First-principles data

According to the Bethe-Salpeter equation for an X-ray absorption spectrum (on r2SCAN's bands), lithium orthotitanate [Cmcm] (remark: at one of O's 2 sites) has a cross-section at the first peak of the O K edge by the Bethe-Salpeter equation of 1.79 Mb.
According to r2SCAN, BaZn2(BO3)2(010) surface [P212121] has a surface energy of 0.68 J/m².
At the r2SCAN level, dinickel silicide(30-32) surface [P-62m] (NM calculation) shows a work function of 4.85 eV. As measured, Ni2Si (Pnma) has a work function of 4.9 eV.
According to r2SCAN+rVV10, InSiS3(01-1) surface [P1] has a surface energy of 0.56 J/m².
According to r2SCAN, from the optical spectrum, RhPd2Be3 [P-3m1] has a plasma energy of the free electrons of 5.58 eV.
At the r2SCAN level, zinc silicate-III(210) surface [Pnma] shows an ionization energy of 7.30 eV.
At the r2SCAN level, Sc2TiN3 [C2/m] shows a bulk modulus of 240 GPa.
According to r2SCAN+rVV10, Sc2Mg2Co [I4/mmm] has a density of 3.28 g/cm³, an energy above competing phases of -9 meV/atom, a cohesive energy of 3.60 eV/atom and a states at Fermi level of 0.28 per eV per atom.
At the r2SCAN level, PbY5Te4 [I4/m] shows a formation energy of -1.42 eV per atom.
At the r2SCAN level, K2HgSnSe4(211) surface [I-42m] shows a surface energy of 0.34 J/m².
According to r2SCAN0, dibarium trisilicate [P21/c] (remark: without LO-TO splitting) has a highest zone-center phonon of 1199 cm⁻¹.
At the r2SCAN+rVV10 level, Cs6MgS4 [P63mc] shows a shear modulus of 10 GPa and a Young's modulus of 25 GPa.